{"compound": "Hg3SeTe2", "space_group": "C222", "method": "r²SCAN", "V/N [Å3/atom]": 30.0}
{"compound": "B1 SrTe", "method": "PBE", "V/N [Å3/atom]": 38.0}